| compound | symmetry | theory | size of the Sb NMR quadrupolar coupling C$_Q$ [MHz] | highest nuclear quadrupole resonance frequency of antimony [MHz] |
|---|---|---|---|---|
| Lu$_6$MoSb$_2$ | P$\bar{6}$2m | r2SCAN+rVV10 | 0.583 | 0.175 |
| La$_2$Rh$_6$Sb | C2/m | DFT (r2SCAN) | 102 | 30.5 |